First-principles data

compound & space group & system & method & result \\
\hline
strontium titanium trioxide & Pm & Ni$_{\mathrm{Ti}}$ defect, 1/6 substitution & DFT (PBEsol) & cell length a 3.867 Å; b lattice parameter 3.870 Å; length of lattice vector c 3.866 Å; average distance from the dopant site to its 6 nearest neighbors 1.889 Å; relative change in mean atomic volume -2.280 % \\
CoNiSi (cobalt nickel silicide) & F-43m & (110) face, 7.6 Å thick layer & DFT (PBE) & workfunction 4.53 eV \\